| crystal | case | theory | mean length of the La–O bonds to the ligand's phosphoryl donors [angstrom] | average lanthanum–water bond length [angstrom] | number of H-bonds donated to outer-shell waters | n_HB accepted from outer-shell waters |
|---|---|---|---|---|---|---|
| aqueous [La(H2PO4)2(H2O)6]⁺ | square antiprismatic, singlet, ligand bound by 2 phosphoryl O, protonated at phosphoryl O ×4; ligand, in any protonation state: phosphate | B3LYP-D4/C-PCM with 12 explicit outer waters | 2.498 | 2.663 | 11 | 8 |